{"formula": "monoclinic ordered Sn₀.₂₅Ge₀.₇₅O₂", "sg": "C2/m", "xc": "PBE", "ΔEf [eV per atom]": -1.6}
{"formula": "tetragonal PbAl₂HfO₆", "sg": "P4/mmm", "xc": "PBEsol", "ΔEf [eV per atom]": -2.5}
{"formula": "tetragonal Dy₂NiAl₁₂", "sg": "P4/nbm", "xc": "PBE", "ΔEf [eV per atom]": -0.3}
{"formula": "ZrMoS4", "sg": "P-6m2", "xc": "vdW-DF2", "remark": "doubtful: it includes the strain energy of another functional's geometry", "ΔEf [eV per atom]": -1.2}
{"formula": "cubic Eu₆Pd₆P₁₇", "sg": "I-43m", "xc": "PBE+U", "ΔEf [eV per atom]": -0.7}
{"formula": "tetragonal Al₄NPAs₂", "sg": "P-42m", "xc": "WC", "remark": "doubtful: it includes the strain energy of another functional's geometry", "ΔEf [eV per atom]": -0.5}
{"formula": "tetragonal Al₂Cu", "sg": "P4/mmm", "xc": "r2SCAN", "remark": "doubtful: it includes the strain energy of another functional's geometry", "ΔEf [eV per atom]": 0.0, "observed": "Al2Cu (I4/mcm): formation enthalpy = -9.75 kcal/mol (298 K)"}
{"formula": "tetragonal PbTiO₃", "xc": "LDA", "remark": "doubtful: it relaxed to a cell whose proportions differ from the given one's by over 8%", "ΔEf [eV per atom]": -2.6, "observed": "formation enthalpy = -286.5 kcal/mol (distorted CaTiO3 type, 298 K)"}